Calculated properties

According to GGA-PBE, monoclinic InSc6N7 [C2/m, monoclinic] (+4.5% shear strain between [010] and [100]) has a mean NN distance of 2.213 Å, a distance from indium to the closest atom in its first coordination shell of 2.268 Å and a maximum distance from In to its first-shell neighbors of 2.362 Å.
According to GGA-PBEsol, double perovskite AgK2SbCl6 (remark: without LO-TO splitting) has a highest phonon wavenumber at q = 0 (without LO–TO splitting) of 283 cm-1.
At the PW91 level, orthorhombic NiCo4Ru3 [Amm2, orthorhombic] shows a theoretical E_g of 0.0 eV.
At the PET-OMat-S (machine-learned potential) level, tetragonal WSnO5 [I4mm, tetragonal] shows a volume per atom of 19 Å³/atom.
At the PET-OMAD-S (machine-learned potential) level, fcc tantalum shows an energy relative to bcc of 261.9 meV per atom.
According to EAM (force field), NiPd [P-3m1] has a C44 of 38.11 GPa, a Poisson's ratio (Hill) of 0.355, a longitudinal wave velocity of the polycrystalline aggregate of 4.531 km/s, a transverse elastic wave velocity in the polycrystal of 2.150 km/s and an elastic-constant Debye temperature T_D of 304.7 K.
At the MACE-MPA-0 (machine-learned potential) level, orthorhombic Hg3SiTe [Pmmm, orthorhombic] shows a Voigt–Reuss–Hill shear modulus of 9.79 GPa and an aggregate Young's modulus Y (VRH) of 26.71 GPa.
According to LDA, tetragonal SnTiSr2O6 [P4mm, tetragonal] (+1.5% biaxial strain in the (001) plane) has a lattice parameter a of 5.638 Å, a c lattice constant of 3.929 Å, a mass density of 5.822 g/cc, a mean NN distance of 2.091 Å, a distance from tin to the closest atom in its first coordination shell of 1.960 Å and a maximum distance from Sn to its first-shell neighbors of 2.040 Å.
According to GGA-PBEsol, tetragonal SnHf2O6 [I4/mmm, tetragonal] has a mass density of 9.855 g/cc, a mean NN distance of 2.182 Å, a lattice parameter a of 3.568 Å, a c lattice constant of 15.13 Å and a ⟨d_NN⟩ (Sn site, 8-fold coordination) of 2.194 Å.
At the Tersoff (force field) level, orthorhombic ordered Ge0.3Si0.7 [Imm2, orthorhombic] (+1.6% biaxial strain in the (001) plane) shows a volume per atom of 21 Å³/atom.
According to PBE+D3(BJ), monoclinic PtTiSe4 [P2/m, monoclinic] (at 8 GPa) has a theoretical E_g of 0.0 eV.
At the vdW-DF2 level, orthorhombic In4Au [Ccce, orthorhombic] (-2% biaxial strain in the (010) plane) (remark: doubtful) shows a total energy per atom referenced to zero strain of 3.099 meV per atom.
At the MACE-MPA-0 (machine-learned potential) level, rhombohedral ordered InP0.8As0.2 [R3m, rhombohedral] shows a volume per atom of 27 Å³/atom.
At the WC level, BaCuGaP2 [I-4m2] shows an enthalpy of formation of -0.7 eV per atom.
At the GGA-PBE level, CoNiGeSi [Pmn21] shows an average DOS within approximately ±0.2 eV of the Fermi level of 0.393 states/eV per atom.
According to r²SCAN, cubic NaInRbKCl6 [F-43m, cubic] has a volume per atom of 28 Å³/atom.